Calculated properties

ordered Ba0.5Ca1.5SnSb2 [C2]
functional: r²SCAN
cell volume per atom: 31.4 Å3/atom

CH3F2NOS [P-1]
functional: optB88-vdW
electron band mass: 1.11 mₑ

Na2SnCl4 [Cmmm], on the lattice of Na2SnBr4
functional: HSE06
calculated E_gap: 3.68 eV

Zr3STe5 [P3m1]
functional: rev-vdW-DF2
enthalpy of formation: -1.02 eV per atom

C20H10N2 [P-1], under an applied pressure of 2 GPa
functional: LDA
electron band mass: 2.27 mₑ

CdInAsS [R3m]
functional: r²SCAN
ΘD (elastic): 238.4 K

CsCl-type TiRu, under uniaxial strain of -1.5% in the [111] direction
functional: PBEsol
density of states within about 0.2 eV of the Fermi energy: 0.263 states/eV per atom
mean carrier speed at the Fermi energy: 6.946 10⁵ m/s
E_strained − E_unstrained: 2.675 meV/atom
uniaxial tensile stress (negative in compression): -3.902 GPa

Rb2Ag2ZrSe4 [C222], under an applied pressure of 2 GPa
functional: PBEsol
cell volume per atom: 27.1 Å3/atom

Fe4PtPd [F-43m]
functional: LDA
enthalpy of formation: -0.04 eV per atom

Co9AgCu2 [P-1], P-1 chemical order, 50% hetero-pairs
functional: PBEsol
calculated E_gap: 0.00 eV

Ga5C3N [P63mc]
functional: PET-MAD-S 1.6+D3(BJ) (machine-learned potential)
softest optical mode frequency at q = 0 (negative if unstable): 51.66 1/cm

RhIn2 [Pnma]
functional: r²SCAN
cell volume per atom: 19.6 Å3/atom